First-principles data

[DFT (PBE)] ordered W₀.₇₅Mo₀.₂₅S₃ in P4/mmm: volume = 25.5 Å³/atom
[PET-OMAD-S+D3(BJ) (machine-learned potential)] ordered In₀.₅Ga₀.₅S in P6̄m2, +2% biaxial strain in the (0001) plane: volume = 23.0 Å³/atom
[SevenNet-0 (machine-learned potential)] ordered Cd₀.₅Zn₀.₅Se₀.₇₅Te₀.₂₅ in Cm, -3% biaxial strain in the (001) plane: volume = 27.4 Å³/atom
[AM05] CuLiNa₂Te₂ in P6̄m2: volume = 24.3 Å³/atom